Calculated properties

| crystal | system | theory | remark | result |
|---|---|---|---|---|
| V_O near the a-ZrO2/a-Al2O3 interface | distance to interface 1 = 4.2 Å, in a-ZrO2, Zr coordination number 3 | HISS | one site in one model; the glass itself may hold the carrier; a nearby site is lower; a lower state of another sort isn't counted; a lower structure may be missing; the same calculation in HSE06 missed its lab check | +2/+1 trap level above the valence band edge of amorphous ZrO2 4.86 eV |
| H interstitial near the amorphous ZrO2/amorphous SiO2 interface | distance to interface 1 = 1.3 Å, in a-SiO2, CN(O) = 1 at q = +1, CN(Si) = 1 at q = -1 | DFT-r2SCAN | one site in one model; one charge is only metastable; the H stays a proton, with its electrons on the stack's own atoms; the same calculation in HSE06 missed its lab check | +1/0 trap level above the valence band edge of amorphous ZrO2 4.46 eV |